DFT results

* Sr4GeTeI2 (space group P2/m), +1.5% uniaxial strain along [100]: PBEsol+D3(BJ) strain-induced change in total energy 0.863 meV per atom, σ (uniaxial, tension positive) 0.610 GPa
* rhombohedral ordered Mg₀.₅Cd₀.₅O (space group R3m, #160), +3.6% biaxial strain in the (0001) plane: rVV10 strain-induced change in total energy 17.74 meV per atom, average in-plane normal stress (+ tensile, − compressive) 5.354 GPa
* LaGeN2F (space group Cmcm), -2.4% uniaxial strain along [100], other dimensions held: GGA-PBEsol strain-induced change in total energy 3.564 meV per atom, σ (uniaxial, tension positive) -3.164 GPa
* CdZnS2 (space group R3m), +3% shear strain between [0001] and [11-20]: r²SCAN strain-induced change in total energy 1.177 meV per atom, shearing stress (τ) 0.562 GPa
* rhombohedral InGa₃P₃Sb (space group R3m, #160), +1% biaxial strain in the (0001) plane, other dimensions held: SevenNet-0 (machine-learned potential) strain-induced change in total energy 1.838 meV per atom, average in-plane normal stress (+ tensile, − compressive) 1.180 GPa
* rhombohedral BaBiO3 (space group R-3), -0.8% uniaxial strain along [0001]: optB88-vdW strain-induced change in total energy 0.431 meV per atom, σ (uniaxial, tension positive) -1.038 GPa
* monoclinic BiSbSTeSe (space group Cm, #8), +1% biaxial strain in the (100) plane: PET-OMat-S+D3(BJ) (machine-learned potential) strain-induced change in total energy 1.124 meV per atom, average in-plane normal stress (+ tensile, − compressive) 0.620 GPa
* AgCuHgGeSe4 (space group I-4), -0.5% biaxial strain in the (100) plane: LDA strain-induced change in total energy 0.124 meV per atom, average in-plane normal stress (+ tensile, − compressive) -0.183 GPa
* ZrO2 (space group Pca21), +2.4% shear strain between [001] and [010]: rigid-ion Morse (force field) strain-induced change in total energy 2.908 meV per atom, shearing stress (τ) 3.403 GPa
* MgSc2GeO6 (space group P-3m1), +0.8% biaxial strain in the (0001) plane: LDA+SOC strain-induced change in total energy 0.894 meV per atom, average in-plane normal stress (+ tensile, − compressive) 1.581 GPa
* CaNi3ZnAl (space group P2/m), -1.5% uniaxial strain along [100]: PET-OMat-S (machine-learned potential) strain-induced change in total energy 1.387 meV per atom, σ (uniaxial, tension positive) -1.982 GPa
* SrPtTeO6 (space group P312), -1.5% biaxial strain in the (0001) plane: MACE-MPA-0 (machine-learned potential) strain-induced change in total energy 4.931 meV per atom, average in-plane normal stress (+ tensile, − compressive) -3.603 GPa
* monoclinic Bi₂Ti₄O₁₁ (bismuth tetratitanate) (space group C2/m, #12), -0.5% uniaxial strain along [010]: r²SCAN strain-induced change in total energy 0.239 meV per atom, σ (uniaxial, tension positive) -1.251 GPa
* GaAl3N2P2 (space group P3m1), +3% biaxial strain in the (0001) plane: vdW-DF2 strain-induced change in total energy 17.48 meV per atom, average in-plane normal stress (+ tensile, − compressive) 5.423 GPa
* Mg3V2O8 (space group Cmce), +1% biaxial strain in the (001) plane: r²SCAN strain-induced change in total energy 1.529 meV per atom, average in-plane normal stress (+ tensile, − compressive) 2.193 GPa
* tetragonal ordered Hf₀.₅Zr₀.₅O₂ (space group I4̄m2, #119), +0.75% biaxial strain in the (001) plane: GGA-PBEsol strain-induced change in total energy 1.263 meV per atom, average in-plane normal stress (+ tensile, − compressive) 2.079 GPa